Formula & Case & Method & E$_{vac}$ − E$_{CBM}$ [eV] \\
\hline
Cr1 O5 P1 & nitrogen substituting for phosphorus in a sheet, 1/4 substitution & HSE12s & 5.47 \\